Calculated properties

rutile titania, substitutional Re impurity at the Ti site (Re_{Ti}), charge 0, spin 3/2, about D2h symmetry, nucleus: Re with 6 O at 2.00 Å, part of the defect and with the most spin by PBEsol on HSE06 geometries (remark: transition-metal guests' couplings missed their lab check; the orbital term is left out, and may be large) => axial ¹⁸⁷Re hyperfine coupling b (A∥ = a + 2b) -2.64 MHz